DFT results

Boltzmann equation in the hybrid HSE06 gives triclinic FeSrN2 (space group P-1, triclinic) a share of the lattice thermal conductivity that is tunnelling between modes at 300 K by the Boltzmann equation in HSE06 of 11.28 % and a mean width of the phonons, as a share of their frequency, at 300 K by the Boltzmann equation in HSE06 of 2.96 %.
Boltzmann equation in the hybrid HSE06 predicts that tetragonal Ga2CuAsSe2 (space group I-4m2, tetragonal) has a share of the lattice thermal conductivity that is tunnelling between modes at 300 K by the Boltzmann equation in HSE06 of 1.00 %, a ratio of the best direction's lattice thermal conductivity to the worst's at 300 K by the Boltzmann equation in HSE06 of 1.57, a lattice thermal conductivity in its worst direction at 300 K by the Boltzmann equation in HSE06 of 6.22 W/(m K), a mean width of the phonons, as a share of their frequency, at 300 K by the Boltzmann equation in HSE06 of 1.50 %, a mean lattice thermal conductivity at 300 K by the Boltzmann equation in HSE06 of 8.57 W/(m K) and a mean lattice thermal conductivity in HSE06 at 300 K in grains of 20 nm of 2.27 W/(m K).
Boltzmann equation in the hybrid HSE06 gives cubic Sc4C3 (space group I-43d, cubic) a share of the lattice thermal conductivity that is tunnelling between modes at 300 K by the Boltzmann equation in HSE06 of 6.44 %, a ratio of the best direction's lattice thermal conductivity to the worst's at 300 K by the Boltzmann equation in HSE06 of 1.00, a lattice thermal conductivity in its worst direction at 300 K by the Boltzmann equation in HSE06 of 11.75 W/(m K), a mean width of the phonons, as a share of their frequency, at 300 K by the Boltzmann equation in HSE06 of 0.97 %, a mean lattice thermal conductivity at 300 K by the Boltzmann equation in HSE06 of 11.75 W/(m K) and a mean lattice thermal conductivity in HSE06 at 300 K in grains of 50 nm of 7.8 W/(m K).
Boltzmann equation in the hybrid HSE06 gives monoclinic Ga2Se3 a share of the lattice thermal conductivity that is tunnelling between modes at 300 K by the Boltzmann equation in HSE06 of 1.63 %, a ratio of the best direction's lattice thermal conductivity to the worst's at 300 K by the Boltzmann equation in HSE06 of 1.45, a lattice thermal conductivity in its worst direction at 300 K by the Boltzmann equation in HSE06 of 4.37 W/(m K), a mean width of the phonons, as a share of their frequency, at 300 K by the Boltzmann equation in HSE06 of 1.01 % and a mean lattice thermal conductivity in HSE06 at 300 K of 5.16 W/(m K). As measured, Ga2Se3 (sphalerite, F-43m) has a thermal conductivity of 0.51 W/(m K) (300 K, lattice part).
Boltzmann equation in the hybrid HSE06 predicts that Ga2Te3 (space group Cc) has a share of the lattice thermal conductivity that is tunnelling between modes at 300 K by the Boltzmann equation in HSE06 of 1.97 %, a ratio of the lattice thermal conductivity in HSE06 at 300 K in the best direction to that in the worst of 1.45, a lattice thermal conductivity in HSE06 at 300 K in the worst direction of 2.45 W/(m K), a mean width of the phonons, as a share of their frequency, in HSE06 at 300 K of 1.2 % and a mean lattice thermal conductivity at 300 K by the Boltzmann equation in HSE06 of 2.97 W/(m K). Experimentally, Ga2Te3 (F-43m) has a thermal conductivity of 0.013 W/(cm K).
Boltzmann equation in the hybrid HSE06 gives BaZrTe3 (space group Pnma) a share of the lattice thermal conductivity that is tunnelling between modes at 300 K by the Boltzmann equation in HSE06 of 13.67 % and a mean width of the phonons, as a share of their frequency, at 300 K by the Boltzmann equation in HSE06 of 2.86 %.
Boltzmann equation in the hybrid HSE06 gives orthorhombic InLaO3 (space group Pnma, orthorhombic) a share of the lattice thermal conductivity that is tunnelling between modes at 300 K by the Boltzmann equation in HSE06 of 13.94 %, a ratio of the best direction's lattice thermal conductivity to the worst's at 300 K by the Boltzmann equation in HSE06 of 1.03, a lattice thermal conductivity in its worst direction at 300 K by the Boltzmann equation in HSE06 of 3.52 W/(m K), a mean width of the phonons, as a share of their frequency, at 300 K by the Boltzmann equation in HSE06 of 3.68 % and a mean lattice thermal conductivity in HSE06 at 300 K of 3.57 W/(m K).
Boltzmann equation in the hybrid HSE06 predicts that orthorhombic Lu2BaO4 (space group Cmcm, orthorhombic) has a share of the lattice thermal conductivity that is tunnelling between modes at 300 K by the Boltzmann equation in HSE06 of 5.03 %, a ratio of the best direction's lattice thermal conductivity to the worst's at 300 K by the Boltzmann equation in HSE06 of 1.65, a lattice thermal conductivity in its worst direction at 300 K by the Boltzmann equation in HSE06 of 5.62 W/(m K), a mean width of the phonons, as a share of their frequency, in HSE06 at 300 K of 2.5 % and a mean lattice thermal conductivity at 300 K by the Boltzmann equation in HSE06 of 6.95 W/(m K).
Boltzmann equation in the hybrid HSE06 gives Na3Cu2FeO6 (space group C2/m) a share of the lattice thermal conductivity that is tunnelling between modes at 300 K by the Boltzmann equation in HSE06 of 4.33 % and a mean width of the phonons, as a share of their frequency, at 300 K by the Boltzmann equation in HSE06 of 1.54 %.
Boltzmann equation in the hybrid HSE06 predicts that orthorhombic InYN2 (space group Pmma, orthorhombic) has a share of the lattice thermal conductivity that is tunnelling between modes at 300 K by the Boltzmann equation in HSE06 of 1.00 %, a ratio of the best direction's lattice thermal conductivity to the worst's at 300 K by the Boltzmann equation in HSE06 of 2.06, a lattice thermal conductivity in its worst direction at 300 K by the Boltzmann equation in HSE06 of 11.88 W/(m K), a mean width of the phonons, as a share of their frequency, at 300 K by the Boltzmann equation in HSE06 of 2.40 % and a mean lattice thermal conductivity in HSE06 at 300 K of 17.3 W/(m K).
Boltzmann equation in the hybrid HSE06 gives cubic NiMg3O4 (space group Pm-3m, cubic) a share of the lattice thermal conductivity that is tunnelling between modes at 300 K by the Boltzmann equation in HSE06 of 1.71 % and a mean width of the phonons, as a share of their frequency, in HSE06 at 300 K of 0.9 %.
Boltzmann equation in the hybrid HSE06 gives α-GaAgO2 (space group R-3m, rhombohedral) a share of the lattice thermal conductivity that is tunnelling between modes at 300 K by the Boltzmann equation in HSE06 of 0.80 %, a ratio of the best direction's lattice thermal conductivity to the worst's at 300 K by the Boltzmann equation in HSE06 of 1.50, a lattice thermal conductivity in its worst direction at 300 K by the Boltzmann equation in HSE06 of 18.93 W/(m K), a mean width of the phonons, as a share of their frequency, at 300 K by the Boltzmann equation in HSE06 of 1.64 %, a mean lattice thermal conductivity at 300 K by the Boltzmann equation in HSE06 of 22.07 W/(m K) and a mean lattice thermal conductivity in HSE06 at 300 K in grains of 20 nm of 8.17 W/(m K).
Boltzmann equation in the hybrid HSE06 gives monoclinic Ba2GeP2 (space group P21/c, monoclinic) a share of the lattice thermal conductivity that is tunnelling between modes at 300 K by the Boltzmann equation in HSE06 of 6.99 %, a ratio of the best direction's lattice thermal conductivity to the worst's at 300 K by the Boltzmann equation in HSE06 of 1.14, a lattice thermal conductivity in its worst direction at 300 K by the Boltzmann equation in HSE06 of 1.70 W/(m K), a mean width of the phonons, as a share of their frequency, at 300 K by the Boltzmann equation in HSE06 of 1.78 % and a mean lattice thermal conductivity in HSE06 at 300 K of 1.8 W/(m K).
Boltzmann equation in the hybrid HSE06 gives monoclinic Al2Se3 (space group Cc, monoclinic) a share of the lattice thermal conductivity that is tunnelling between modes at 300 K by the Boltzmann equation in HSE06 of 1.90 %, a ratio of the best direction's lattice thermal conductivity to the worst's at 300 K by the Boltzmann equation in HSE06 of 1.69, a lattice thermal conductivity in its worst direction at 300 K by the Boltzmann equation in HSE06 of 3.73 W/(m K), a mean width of the phonons, as a share of their frequency, at 300 K by the Boltzmann equation in HSE06 of 1.05 % and a mean lattice thermal conductivity in HSE06 at 300 K of 4.7 W/(m K).
Boltzmann equation in the hybrid HSE06 gives β-CrAsO4 a share of the lattice thermal conductivity that is tunnelling between modes at 300 K by the Boltzmann equation in HSE06 of 2.52 % and a mean width of the phonons, as a share of their frequency, in HSE06 at 300 K of 1.2 %.
Boltzmann equation in the hybrid HSE06 gives Al2(CN2)3 (space group R-3c) a share of the lattice thermal conductivity that is tunnelling between modes at 300 K by the Boltzmann equation in HSE06 of 5.12 %, a ratio of the best direction's lattice thermal conductivity to the worst's at 300 K by the Boltzmann equation in HSE06 of 1.51, a lattice thermal conductivity in its worst direction at 300 K by the Boltzmann equation in HSE06 of 11.45 W/(m K), a mean width of the phonons, as a share of their frequency, at 300 K by the Boltzmann equation in HSE06 of 1.21 %, a mean lattice thermal conductivity at 300 K by the Boltzmann equation in HSE06 of 13.39 W/(m K) and a mean lattice thermal conductivity in HSE06 at 300 K in grains of 20 nm of 6.16 W/(m K).
Boltzmann equation in the hybrid HSE06 predicts that GeSi7 (space group P-43m) has a share of the lattice thermal conductivity that is tunnelling between modes at 300 K by the Boltzmann equation in HSE06 of 0.00 %, a ratio of the best direction's lattice thermal conductivity to the worst's at 300 K by the Boltzmann equation in HSE06 of 1.00, a lattice thermal conductivity in its worst direction at 300 K by the Boltzmann equation in HSE06 of 70.88 W/(m K), a mean width of the phonons, as a share of their frequency, at 300 K by the Boltzmann equation in HSE06 of 0.30 % and a mean lattice thermal conductivity in HSE06 at 300 K of 70.88 W/(m K).
Boltzmann equation in the hybrid HSE06 gives double perovskite MoNiBa2O6 a share of the lattice thermal conductivity that is tunnelling between modes at 300 K by the Boltzmann equation in HSE06 of 5.05 % and a mean width of the phonons, as a share of their frequency, at 300 K by the Boltzmann equation in HSE06 of 1.64 %.
Boltzmann equation in the hybrid HSE06 gives rhombohedral SnIn2ZnO6 (space group R3, rhombohedral) a share of the lattice thermal conductivity that is tunnelling between modes at 300 K by the Boltzmann equation in HSE06 of 5.20 %, a ratio of the best direction's lattice thermal conductivity to the worst's at 300 K by the Boltzmann equation in HSE06 of 1.09, a lattice thermal conductivity in its worst direction at 300 K by the Boltzmann equation in HSE06 of 5.88 W/(m K), a mean width of the phonons, as a share of their frequency, at 300 K by the Boltzmann equation in HSE06 of 2.22 % and a mean lattice thermal conductivity in HSE06 at 300 K of 6.24 W/(m K).
Boltzmann equation in the hybrid HSE06 gives PaVO5 (space group C2/c) a share of the lattice thermal conductivity that is tunnelling between modes at 300 K by the Boltzmann equation in HSE06 of 14.64 %, a ratio of the best direction's lattice thermal conductivity to the worst's at 300 K by the Boltzmann equation in HSE06 of 3.02, a lattice thermal conductivity in its worst direction at 300 K by the Boltzmann equation in HSE06 of 1.10 W/(m K), a mean width of the phonons, as a share of their frequency, at 300 K by the Boltzmann equation in HSE06 of 4.50 %, a mean lattice thermal conductivity at 300 K by the Boltzmann equation in HSE06 of 2.47 W/(m K) and a mean lattice thermal conductivity in HSE06 at 300 K in grains of 20 nm of 1.55 W/(m K).
Boltzmann equation in the hybrid HSE06 predicts that orthorhombic TiTl2O3 (space group Pnma, orthorhombic) has a share of the lattice thermal conductivity that is tunnelling between modes at 300 K by the Boltzmann equation in HSE06 of 28.33 %, a ratio of the best direction's lattice thermal conductivity to the worst's at 300 K by the Boltzmann equation in HSE06 of 2.03, a lattice thermal conductivity in HSE06 at 300 K in the worst direction of 0.73 W/(m K), a mean width of the phonons, as a share of their frequency, at 300 K by the Boltzmann equation in HSE06 of 7.57 % and a mean lattice thermal conductivity at 300 K by the Boltzmann equation in HSE06 of 0.99 W/(m K).
Boltzmann equation in the hybrid HSE06 predicts that Ni2V2O7 (space group P21/c) has a share of the lattice thermal conductivity that is tunnelling between modes at 300 K by the Boltzmann equation in HSE06 of 7.21 % and a mean width of the phonons, as a share of their frequency, at 300 K by the Boltzmann equation in HSE06 of 1.64 %.
Boltzmann equation in the hybrid HSE06 predicts that weberite Pb2Sb2O7 (space group Ima2, orthorhombic) has a share of the lattice thermal conductivity that is tunnelling between modes at 300 K by the Boltzmann equation in HSE06 of 30.00 %, a ratio of the best direction's lattice thermal conductivity to the worst's at 300 K by the Boltzmann equation in HSE06 of 1.26, a lattice thermal conductivity in its worst direction at 300 K by the Boltzmann equation in HSE06 of 1.54 W/(m K), a mean width of the phonons, as a share of their frequency, at 300 K by the Boltzmann equation in HSE06 of 3.10 % and a mean lattice thermal conductivity in HSE06 at 300 K of 1.7 W/(m K).
Boltzmann equation in the hybrid HSE06 predicts that hexagonal GaScO3 (space group P63cm, hexagonal) has a share of the lattice thermal conductivity that is tunnelling between modes at 300 K by the Boltzmann equation in HSE06 of 7.15 %, a ratio of the best direction's lattice thermal conductivity to the worst's at 300 K by the Boltzmann equation in HSE06 of 1.03, a lattice thermal conductivity in its worst direction at 300 K by the Boltzmann equation in HSE06 of 11.75 W/(m K), a mean width of the phonons, as a share of their frequency, in HSE06 at 300 K of 1.9 % and a mean lattice thermal conductivity in HSE06 at 300 K of 11.86 W/(m K).
Boltzmann equation in the hybrid HSE06 gives SnV3O9 (space group Cc) a share of the lattice thermal conductivity that is tunnelling between modes at 300 K by the Boltzmann equation in HSE06 of 54.16 % and a mean width of the phonons, as a share of their frequency, in HSE06 at 300 K of 6.6 %.
Boltzmann equation in the hybrid HSE06 gives LiNi3O4 (space group C2/m) a share of the lattice thermal conductivity that is tunnelling between modes at 300 K by the Boltzmann equation in HSE06 of 7.13 % and a mean width of the phonons, as a share of their frequency, at 300 K by the Boltzmann equation in HSE06 of 2.19 %.
Boltzmann equation in the hybrid HSE06 predicts that orthorhombic MoYB4 (space group Pbam, orthorhombic) has a share of the lattice thermal conductivity that is tunnelling between modes at 300 K by the Boltzmann equation in HSE06 of 0.57 %, a ratio of the lattice thermal conductivity in HSE06 at 300 K in the best direction to that in the worst of 1.22, a lattice thermal conductivity in HSE06 at 300 K in the worst direction of 44.71 W/(m K), a mean width of the phonons, as a share of their frequency, in HSE06 at 300 K of 0.4 % and a mean lattice thermal conductivity at 300 K by the Boltzmann equation in HSE06 of 49.35 W/(m K).
Boltzmann equation in the hybrid HSE06 gives Li3TmS3 (space group R-3) a share of the lattice thermal conductivity that is tunnelling between modes at 300 K by the Boltzmann equation in HSE06 of 6.00 %, a ratio of the lattice thermal conductivity in HSE06 at 300 K in the best direction to that in the worst of 1.13, a lattice thermal conductivity in HSE06 at 300 K in the worst direction of 3.45 W/(m K), a mean width of the phonons, as a share of their frequency, in HSE06 at 300 K of 2.0 % and a mean lattice thermal conductivity at 300 K by the Boltzmann equation in HSE06 of 3.74 W/(m K).
Boltzmann equation in the hybrid HSE06 predicts that rhombohedral ordered HgSe0.25S0.75 (space group R3m, rhombohedral) has a share of the lattice thermal conductivity that is tunnelling between modes at 300 K by the Boltzmann equation in HSE06 of 12.00 % and a mean width of the phonons, as a share of their frequency, in HSE06 at 300 K of 6.8 %.
Boltzmann equation in the hybrid HSE06 predicts that tetragonal Ga3CuAs2Se2 (space group P-4m2, tetragonal) has a share of the lattice thermal conductivity that is tunnelling between modes at 300 K by the Boltzmann equation in HSE06 of 1.00 %, a ratio of the best direction's lattice thermal conductivity to the worst's at 300 K by the Boltzmann equation in HSE06 of 1.88, a lattice thermal conductivity in its worst direction at 300 K by the Boltzmann equation in HSE06 of 6.10 W/(m K), a mean width of the phonons, as a share of their frequency, at 300 K by the Boltzmann equation in HSE06 of 1.20 %, a mean lattice thermal conductivity at 300 K by the Boltzmann equation in HSE06 of 9.69 W/(m K) and a mean lattice thermal conductivity in HSE06 at 300 K in grains of 20 nm of 2.5 W/(m K).
Boltzmann equation in the hybrid HSE06 gives AlHf2N MAX phase a share of the lattice thermal conductivity that is tunnelling between modes at 300 K by the Boltzmann equation in HSE06 of 0.18 % and a mean width of the phonons, as a share of their frequency, at 300 K by the Boltzmann equation in HSE06 of 0.55 %.
Boltzmann equation in the hybrid HSE06 gives orthorhombic ZnCd2S3 (space group Imm2, orthorhombic) a share of the lattice thermal conductivity that is tunnelling between modes at 300 K by the Boltzmann equation in HSE06 of 0.72 %, a ratio of the best direction's lattice thermal conductivity to the worst's at 300 K by the Boltzmann equation in HSE06 of 1.13, a lattice thermal conductivity in its worst direction at 300 K by the Boltzmann equation in HSE06 of 11.38 W/(m K), a mean width of the phonons, as a share of their frequency, at 300 K by the Boltzmann equation in HSE06 of 1.03 % and a mean lattice thermal conductivity in HSE06 at 300 K of 12.16 W/(m K).